compound; space group; method; D_calc [g/cm3]; energy relative to competing phases [meV/atom]; cohesive energy [eV/atom]
Sn3TeSe2; Pnma; r²SCAN+rVV10; 6.14; 13; 3.45